DFT results

| Formula | System | Functional | Remark | Result |
|---|---|---|---|---|
| bare TiN(100) slab | reaction [C6H6N]* + WCl5 → Cl* + [C6H6N]WCl4 at a full inhibitor layer of aniline (bound by aniline → C6H6N* + ½ H2; 4.5 per nm²), supercell area 1.78 nm², p_gas = 10 Pa | transition-state theory on optB88-vdW//r²SCAN+rVV10 | not checked against measurements; an inhibitor lifts off the surface, over an unknown barrier; from a constrained structure, not a true saddle; with estimated vibrations | base-10 logarithm of the reactive sticking coefficient, 400 °C 0.0 |
| bare tungsten(110) | reaction SiH2I2 → SiH2I* + I* at a full inhibitor layer of aniline (bound by aniline → C6H6N* + ½ H2; 2.0 per nm²), supercell area 1.48 nm², p_gas = 10 Pa | transition-state theory on r²SCAN+rVV10 | not checked against measurements; an upper limit; with estimated vibrations | base-10 logarithm of the reactive sticking coefficient, 400 °C 0.0 |
| bare molybdenum(110) | reaction PhSH → SPh* + H* (by S-H scission; PhSH = benzenethiol), supercell area 1.12 nm², p_gas = 10 Pa | transition-state theory on rev-vdW-DF2//r²SCAN+rVV10 | this method missed its lab check on sticking probabilities; an upper limit; no saddle was found | base-10 logarithm of the reactive sticking coefficient, 250 °C 0.0 |
| a-SiO2 with a surface OH coverage of 4.1 per nm² | reaction [C4H9O3P]H* + MoO2Cl2 → [C4H9O3P]MoO2Cl* + HCl at a full inhibitor layer of butylphosphonic acid (bound by BuPO3H2 + OH* → PC4H10O3* + H2O; 3.4 per nm²), less one molecule per cell,, supercell area 1.45 nm², p_gas = 10 Pa | transition-state theory on HSE06-D3(BJ)//r²SCAN+rVV10 | not checked against measurements; one patch of a glass that a learned potential made; the slab has a lower form; with estimated vibrations | base-10 logarithm of the reactive sticking coefficient, 400 °C -0.2 |
| bare ruthenium(0001) | reaction SiH4 → SiH3* + H*, supercell area 1.01 nm², p_gas = 10 Pa | transition-state theory on r²SCAN+rVV10 | this method missed its lab check on sticking probabilities; a lower, reacted state exists; an upper limit; no saddle was found | base-10 logarithm of the reactive sticking coefficient, 250 °C 0.0 |
| a-Ta2O5 with a surface OH coverage of 4.7 per nm² | reaction [C4H9S]* + Hf(NMe2)4 → NMe2* + [C4H9S]Hf(NMe2)3 (Hf(NMe2)4 = tetrakis(dimethylamido)hafnium) at a full inhibitor layer of butanethiol (bound by BuSH + OH* → C4H9S* + H2O; 3.1 per nm²), supercell area 1.27 nm², p_gas = 10 Pa | transition-state theory on ωB97M-V//r²SCAN+rVV10 | not checked against measurements; no saddle was found; one patch of a glass that a learned potential made; the products lie above the transition state; the slab has a lower form; with estimated vibrations | base-10 logarithm of the reactive sticking coefficient, 250 °C -0.3 |
| hydroxylated monoclinic ZrO2(-111), with 4.5 bridging OH per nm² | reaction OH* + aniline → NHPh* + H2O, 1.33 nm² cell, gas at 10 Pa | transition-state theory on r²SCAN+rVV10 | this method missed its lab check on sticking probabilities | base-10 logarithm of the reactive sticking coefficient, 250 °C -1.7 |
| the gas-phase abstraction WF6 + CH3 → WF5 + CH3F | - | transition-state theory with Eckart tunneling on ωB97M-V//ωB97X-D3(BJ) | not checked against measurements; strong spin-orbit coupling is left out | high-pressure-limit log₁₀(reaction efficiency per collision) at 100 °C -11.9; high-pressure-limit log₁₀(reaction efficiency per collision) at 200 °C -9.9; high-pressure-limit log₁₀(reaction efficiency per collision) at 300 °C -8.6; high-pressure-limit log₁₀(reaction efficiency per collision) at 400 °C -7.6 |
| amorphous Si3N4 film surface with NH2 and NH site densities of 4.3 and 4.3 nm⁻², respectively | reaction [C5H7O2]* + Ru(PhEt)(Et-chd) → [C5H7O2]Ru(PhEt)* + Et-chd (Ru(PhEt)(Et-chd) = (1-ethyl-1,4-cyclohexadiene)(ethylbenzene)ruthenium) at a full inhibitor layer of acetylacetone (enol) (bound by Hacac + NH2* → C5H7O2* + NH3; 3.4 per nm²), supercell area 1.16 nm², p_gas = 10 Pa | transition-state theory on optB88-vdW//r²SCAN+rVV10 | not checked against measurements; from a constrained structure, not a true saddle; its edge-sharing tetrahedra may be unusually reactive; one patch of a glass that a learned potential made; the products lie above the transition state; the slab has a lower form; with estimated vibrations | base-10 logarithm of the reactive sticking coefficient, 250 °C -22.7 |
| MoO2Cl2 + N2H4 → MoO2(NH2NH)Cl + HCl (gas-phase protonolysis) | - | transition-state theory with Eckart tunneling on ωB97M-V//ωB97X-D3(BJ) | this method missed its lab check on rates | high-pressure-limit log₁₀(reaction efficiency per collision) at 100 °C -8.4; high-pressure-limit log₁₀(reaction efficiency per collision) at 200 °C -7.8; high-pressure-limit log₁₀(reaction efficiency per collision) at 300 °C -7.5; high-pressure-limit log₁₀(reaction efficiency per collision) at 400 °C -7.2 |
| SiH3N(CH3)2 + HCl → SiH2ClN(CH3)2 + H2 (gas-phase protonolysis) | - | transition-state theory with Eckart tunneling on ωB97M-V//ωB97X-D3(BJ) | this method missed its lab check on rates | high-pressure-limit log₁₀(reaction efficiency per collision) at 100 °C -20.2; high-pressure-limit log₁₀(reaction efficiency per collision) at 200 °C -16.9; high-pressure-limit log₁₀(reaction efficiency per collision) at 300 °C -14.6; high-pressure-limit log₁₀(reaction efficiency per collision) at 400 °C -13.1 |
| amorphous MoO3 with 4.1 OH/nm² (model of the native oxide on Mo) | reaction O-H* + Hf(OtBu)4 → O-Hf(OtBu)3* + tBuOH (Hf(OtBu)4 = tetrakis(tert-butoxo)hafnium), supercell area 1.46 nm², p_gas = 10 Pa | transition-state theory on HSE06-D3(BJ)//r²SCAN+rVV10 | r2SCAN+rVV10 missed its lab check on sticking probabilities; an upper limit; no saddle was found; one patch of a glass that a learned potential made; with estimated vibrations | base-10 logarithm of the reactive sticking coefficient, 250 °C 0.0 |